Within DFT-r2SCAN, HgAgNa₂F₈ (space group P1̄, #2) is found to have a number of electrons in occupied 4d states per Ag atom of 8.9, an Ag 4d-band center vs. VBM (occupied states) of -3.49 eV, a number of electrons in occupied 5d states per Hg atom of 9.5, a Hg 5d-band center vs. VBM (occupied states) of -5.14 eV, a number of electrons in occupied 2p states per F atom of 5.6 and a F 2p-band center vs. VBM (occupied states) of -2.49 eV.
Within r²SCAN+rVV10, YLaSbTe (space group R3m, #160) is found to have a number of electrons in occupied 5p states per Sb atom of 3.8, an antimony 5p band centre (filled states only, Fermi level at zero) of -2.74 eV, a number of electrons in occupied 5s states per Te atom of 1.6, a tellurium 5s band centre (filled states only, Fermi level at zero) of -12.40 eV, a number of electrons in occupied 5p states per Te atom of 4.5 and a tellurium 5p band centre (filled states only, Fermi level at zero) of -4.12 eV.
GaPdMgY (space group F4̄3m, #216) was studied in DFT-r2SCAN, where its number of electrons in occupied 4d states per Y atom equals 2.4, its yttrium 4d band centre (filled states only, Fermi level at zero) equals -2.18 eV, its number of electrons in occupied 4d states per Pd atom equals 9.4, its palladium 4d band centre (filled states only, Fermi level at zero) equals -2.95 eV, its number of electrons in occupied 4s states per Ga atom equals 1.3 and its gallium 4s band centre (filled states only, Fermi level at zero) equals -6.23 eV.
CdKICl₂ (space group Cmcm, #63) was studied in r²SCAN+rVV10, where its number of electrons in occupied 3p states per K atom equals 6.0, its K 3p-band center vs. VBM (occupied states) equals -11.54 eV, its number of electrons in occupied 4d states per Cd atom equals 10, its Cd 4d-band center vs. VBM (occupied states) equals -7.23 eV, its number of electrons in occupied 5p states per I atom equals 5.6 and its I 5p-band center vs. VBM (occupied states) equals -0.83 eV.
Zn₃AgY₄ (space group P4/mmm, #123) was studied in DFT-r2SCAN, where its number of electrons in occupied 4d states per Y atom equals 2.4, its yttrium 4d band centre (filled states only, Fermi level at zero) equals -1.77 eV, its number of electrons in occupied 4d states per Ag atom equals 9.7, its silver 4d band centre (filled states only, Fermi level at zero) equals -5.27 eV, its number of electrons in occupied 3d states per Zn atom equals 9.9 and its zinc 3d band centre (filled states only, Fermi level at zero) equals -7.20 eV.
Within r²SCAN+rVV10, ZrMgSe₃ (space group P2₁/m, #11) is found to have a number of electrons in occupied 4d states per Zr atom of 2.7, a number of electrons in occupied 4p states per Se atom of 4.8 and a Se 4p-band center vs. VBM (occupied states) of -2.36 eV.
Sr₂BaO (space group Fd3̄m, #227) was studied in r²SCAN+rVV10, where its number of electrons in occupied 5p states per Ba atom equals 6.0, its barium 5p band centre (filled states only, Fermi level at zero) equals -14.72 eV, its number of electrons in occupied 2p states per O atom equals 5.4 and its oxygen 2p band centre (filled states only, Fermi level at zero) equals -3.36 eV.
Within DFT-r2SCAN, yttrium carbodiimide (space group R3̄c, #167) is found to have a number of electrons in occupied 4d states per Y atom of 1.2, an Y 4d-band center vs. VBM (occupied states) of -3.40 eV, a number of electrons in occupied 2p states per C atom of 1.9, a C 2p-band center vs. VBM (occupied states) of -4.31 eV, a number of electrons in occupied 2p states per N atom of 3.9 and a N 2p-band center vs. VBM (occupied states) of -2.83 eV.
Within DFT-r2SCAN, Pd8AuSn6 (space group R-3) is found to have a number of electrons in occupied 4d states per Pd atom of 9.4, a palladium 4d band centre (filled states only, Fermi level at zero) of -3.18 eV, a number of electrons in occupied 5d states per Au atom of 9.7, a gold 5d band centre (filled states only, Fermi level at zero) of -4.38 eV, a number of electrons in occupied 5s states per Sn atom of 1.4 and a tin 5s band centre (filled states only, Fermi level at zero) of -7.65 eV.
Within r²SCAN+rVV10, C₁₆H₂₀O₂P₂ (space group P2₁/c, #14) is found to have a number of electrons in occupied 2p states per C atom of 2.8, a C 2p-band center vs. VBM (occupied states) of -5.04 eV, a number of electrons in occupied 1s states per H atom of 0.6, a H 1s-band center vs. VBM (occupied states) of -5.01 eV, a number of electrons in occupied 3p states per P atom of 3.0 and a P 3p-band center vs. VBM (occupied states) of -2.24 eV.
Within DFT-r2SCAN, SrAl₂Cm₂O₇ (space group I4/mmm, #139) is found to have a number of electrons in occupied 3p states per Al atom of 0.7, an Al 3p-band center vs. VBM (occupied states) of -4.49 eV, a per-atom curium 6d orbital population (occupied states) of 1.2, a centroid of the occupied Cm 6d PDOS (VBM set to zero) of -3.13 eV, a per-atom curium 5f orbital population (occupied states) of 7.1 and a centroid of the occupied Cm 5f PDOS (VBM set to zero) of -1.05 eV.
Within DFT-r2SCAN, Ga₄CoY (space group Pmma, #51) is found to have a number of electrons in occupied 4p states per Ga atom of 2.1 and a gallium 4p band centre (filled states only, Fermi level at zero) of -4.14 eV.
Within r²SCAN+U, K4CeAc3O8 (space group R-3m) is found to have a number of electrons in occupied 3p states per K atom of 5.9, a K 3p-band center vs. VBM (occupied states) of -15.20 eV, a number of electrons in occupied 5d states per Ce atom of 1.2, a Ce 5d-band center vs. VBM (occupied states) of -3.99 eV, a number of electrons in occupied 4f states per Ce atom of 1.2 and a Ce 4f-band center vs. VBM (occupied states) of -0.36 eV.
Within DFT-r2SCAN, Pt₆MgSb (space group Fm3̄m, #225) is found to have a number of electrons in occupied 5d states per Pt atom of 9.1, a platinum 5d band centre (filled states only, Fermi level at zero) of -3.45 eV, a number of electrons in occupied 5s states per Sb atom of 1.6, an antimony 5s band centre (filled states only, Fermi level at zero) of -10.60 eV, a number of electrons in occupied 5p states per Sb atom of 2.9 and an antimony 5p band centre (filled states only, Fermi level at zero) of -6.34 eV.
Within DFT-r2SCAN, Ga₂CuPtCa (space group P4/nmm, #129) is found to have a number of electrons in occupied 5d states per Pt atom of 9.1, a platinum 5d band centre (filled states only, Fermi level at zero) of -3.70 eV, a number of electrons in occupied 3d states per Cu atom of 9.7, a copper 3d band centre (filled states only, Fermi level at zero) of -3.40 eV, a number of electrons in occupied 4s states per Ga atom of 1.3 and a gallium 4s band centre (filled states only, Fermi level at zero) of -6.69 eV.
Within DFT-r2SCAN, GaCu₆Sc₁₂ (space group Im3̄, #204) is found to have a number of electrons in occupied 4p states per Ga atom of 3.1 and a gallium 4p band centre (filled states only, Fermi level at zero) of -2.04 eV.
Within r²SCAN+rVV10, TlNpSnSe3 (space group P21/m) is found to have a number of electrons in occupied 6s states per Tl atom of 1.9, a Tl 6s-band center vs. VBM (occupied states) of -5.61 eV, a number of electrons in occupied 6p states per Tl atom of 0.9, a number of electrons in occupied 6d states per Np atom of 1.9, a number of electrons in occupied 5f states per Np atom of 4.2 and a Np 5f-band center vs. VBM (occupied states) of -0.71 eV.
NaH₆TeO₆F (space group R3, #146) was studied in r²SCAN+rVV10, where its number of electrons in occupied 1s states per H atom equals 0.3, its H 1s-band center vs. VBM (occupied states) equals -5.49 eV, its number of electrons in occupied 5s states per Te atom equals 0.7, its Te 5s-band center vs. VBM (occupied states) equals -9.79 eV, its number of electrons in occupied 5p states per Te atom equals 1.4 and its Te 5p-band center vs. VBM (occupied states) equals -5.35 eV.
Within DFT-r2SCAN, Heusler ScPd2Al (space group Fm-3m) is found to have a number of electrons in occupied 3d states per Sc atom of 1.7, a scandium 3d band centre (filled states only, Fermi level at zero) of -2.79 eV, a number of electrons in occupied 4d states per Pd atom of 9.3, a palladium 4d band centre (filled states only, Fermi level at zero) of -3.71 eV, a number of electrons in occupied 3p states per Al atom of 2.4 and an aluminum 3p band centre (filled states only, Fermi level at zero) of -3.07 eV.
Au₃PdSr₆ (space group P2₁/m, #11) was studied in DFT-r2SCAN, where its number of electrons in occupied 4d states per Pd atom equals 9.7, its palladium 4d band centre (filled states only, Fermi level at zero) equals -2.67 eV, its number of electrons in occupied 5d states per Au atom equals 9.9 and its gold 5d band centre (filled states only, Fermi level at zero) equals -4.75 eV.
ordered Nb₂Sn₀.₅Ge₀.₅B (space group P6̄m2, #187) was studied in DFT-r2SCAN, where its number of electrons in occupied 4s states per Ge atom equals 1.3, its germanium 4s band centre (filled states only, Fermi level at zero) equals -8.69 eV, its number of electrons in occupied 4p states per Ge atom equals 2.7, its germanium 4p band centre (filled states only, Fermi level at zero) equals -2.84 eV, its number of electrons in occupied 2p states per B atom equals 2.4 and its boron 2p band centre (filled states only, Fermi level at zero) equals -2.99 eV.
Within r²SCAN+rVV10, C14H8N4S6 (space group P-1) is found to have a number of electrons in occupied 3p states per S atom of 3.8 and a S 3p-band center vs. VBM (occupied states) of -4.73 eV.
ordered Rb₁.₅Na₀.₅CO₃ (space group P3̄m1, #164) was studied in DFT-r2SCAN, where its number of electrons in occupied 4p states per Rb atom equals 6.0, its Rb 4p-band center vs. VBM (occupied states) equals -9.66 eV, its number of electrons in occupied 2p states per C atom equals 1.4, its C 2p-band center vs. VBM (occupied states) equals -5.73 eV, its number of electrons in occupied 2p states per O atom equals 4.9 and its O 2p-band center vs. VBM (occupied states) equals -2.90 eV.
Within r²SCAN+U, CeCmZr₂O₇ (space group Imma, #74) is found to have a per-atom curium 5f orbital population (occupied states) of 7.1, a centroid of the occupied Cm 5f PDOS (VBM set to zero) of -2.93 eV, a number of electrons in occupied 4d states per Zr atom of 1.7, a Zr 4d-band center vs. VBM (occupied states) of -5.41 eV, a number of electrons in occupied 2p states per O atom of 4.9 and an O 2p-band center vs. VBM (occupied states) of -4.40 eV.
Sc₄Sb₃ (space group I4̄3d, #220) was studied in DFT-r2SCAN, where its number of electrons in occupied 3d states per Sc atom equals 1.9, its scandium 3d band centre (filled states only, Fermi level at zero) equals -2.13 eV, its number of electrons in occupied 5s states per Sb atom equals 1.6, its antimony 5s band centre (filled states only, Fermi level at zero) equals -10.06 eV, its number of electrons in occupied 5p states per Sb atom equals 4.0 and its antimony 5p band centre (filled states only, Fermi level at zero) equals -3.29 eV.
RhAl5 (space group Pmma) was studied in DFT-r2SCAN, where its number of electrons in occupied 4d states per Rh atom equals 8.6, its rhodium 4d band centre (filled states only, Fermi level at zero) equals -3.69 eV, its number of electrons in occupied 3p states per Al atom equals 2.0 and its aluminum 3p band centre (filled states only, Fermi level at zero) equals -4.09 eV.
BiFePaO6 (space group Cmm2) was studied in r²SCAN+U, where its number of electrons in occupied 6d states per Pa atom equals 1.5, its Pa 6d-band center vs. VBM (occupied states) equals -4.01 eV, its number of electrons in occupied 5f states per Pa atom equals 1.5, its Pa 5f-band center vs. VBM (occupied states) equals -2.60 eV, its number of electrons in occupied 2p states per O atom equals 4.8 and its O 2p-band center vs. VBM (occupied states) equals -3.01 eV.
Au₃Ag₁₃ (space group Amm2, #38) was studied in DFT-r2SCAN, where its number of electrons in occupied 4d states per Ag atom equals 9.9, its silver 4d band centre (filled states only, Fermi level at zero) equals -4.73 eV, its number of electrons in occupied 5d states per Au atom equals 9.8 and its gold 5d band centre (filled states only, Fermi level at zero) equals -4.32 eV.
Within DFT-r2SCAN, NbRb₂OF₅ (space group I4mm, #107) is found to have a number of electrons in occupied 4p states per Rb atom of 6.0, a Rb 4p-band center vs. VBM (occupied states) of -7.44 eV, a number of electrons in occupied 4d states per Nb atom of 2.4, a Nb 4d-band center vs. VBM (occupied states) of -3.06 eV, a number of electrons in occupied 2p states per O atom of 4.8 and an O 2p-band center vs. VBM (occupied states) of -0.39 eV.
HfAgRbTeSe₂ (space group P2₁/m, #11) was studied in r²SCAN+rVV10, where its number of electrons in occupied 4p states per Rb atom equals 6.0, its Rb 4p-band center vs. VBM (occupied states) equals -12.00 eV, its number of electrons in occupied 4d states per Ag atom equals 9.8, its Ag 4d-band center vs. VBM (occupied states) equals -4.97 eV, its number of electrons in occupied 5d states per Hf atom equals 2.7 and its number of electrons in occupied 5s states per Te atom equals 1.8.
C₂₄H₃₅I₂NO₅ (space group P1, #1) was studied in r²SCAN+rVV10, where its number of electrons in occupied 2p states per C atom equals 2.8, its C 2p-band center vs. VBM (occupied states) equals -5.30 eV, its number of electrons in occupied 1s states per H atom equals 0.7, its H 1s-band center vs. VBM (occupied states) equals -5.41 eV, its number of electrons in occupied 2p states per O atom equals 4.5 and its O 2p-band center vs. VBM (occupied states) equals -4.33 eV.
C₁₅H₁₁MnN₁₂ (space group P1̄, #2) was studied in r²SCAN+rVV10, where its number of electrons in occupied 1s states per H atom equals 0.6 and its H 1s-band center vs. VBM (occupied states) equals -6.81 eV.